formula & space group & method & result \\
\hline
ClO2RuF6 & P2/c & r2SCAN+rVV10 & calculated least direct gap 1.32 eV \\
Rb$_2$Hg(TeO$_3$)$_2$ & R$\bar{3}$m & HSE & calculated least direct gap 3.82 eV \\
Na$_4$WO$_5$ & C2/c & GGA-PBE & calculated band gap 3.56 eV \\
YMg$_2$Rh$_3$ & P4/mmm & r²SCAN & net moment 0.00 μB/atom \\
WMoNi$_2$Si$_2$ & Cmc2$_1$ & r²SCAN & energy of formation -0.47 eV/atom \\
GdNiZn & Pnma & GGA-PBE & net moment 0.00 μB/atom \\
K$_2$TlBi & Fm$\bar{3}$m & r²SCAN & density 5.58 g/cm³; cohesive energy 1.85 eV/atom \\
Na2ZrWN4 & I-4 & G0W0@r2SCAN, before the exciton & calculated band gap by G0W0, before the exciton 3.88 eV \\
NaSr$_2$LaTe$_4$ & Cmmm & r²SCAN & net moment 0.00 μB/atom \\
Ir$_3$Te$_6$I$_2$ & R$\bar{3}$ & r²SCAN & shear modulus 45.2 GPa; Young's modulus 111 GPa \\
Nb5Ir3 & P63/mcm & GGA-PBE & density 12.46 g/cm³; energy above competing phases 125 meV/atom; cohesive energy 7.48 eV/atom; states at Fermi level 1.12 per eV per atom \\
KCrTe & P4/nmm & r²SCAN & net moment 0.00 μB/atom \\